At the r²SCAN level, TaAs2BiO10 (Fmm2) (at 8 GPa) shows a density of states N(E) averaged over approximately EF ± 0.4 eV of 0.069 states/eV per atom.